Simulation summary

interstitial H in loosely packed, low-density amorphous InGaZnO4 (5.53 g/cm³), 168-atom supercell, sample 3 / r2SCAN meta-GGA (remark: a learned potential made the glass; the activation energy is too high, to judge by measurements) / long-range migration barrier from the lowest-energy site, charge state +1: 1.28 eV